{"formula": "tetragonal Ba3 Hf2 O7", "sg": "I4/mmm, No. 139", "xc": "r2SCAN+rVV10", "bulk modulus [GPa]": 140}